Calculated properties

| Formula | Symmetry | Functional | Largest atom-resolved magnetic moment [μ_B] | Saturation magnetisation μ_0M_s [T] | Lowest energy among non-FM spin configurations, referenced to FM [meV per magnetic atom] |
|---|---|---|---|---|---|
| Cd$_{31}$NiSe$_{32}$ | P-1 | r²SCAN | 1.43 | 0.00 | -3 |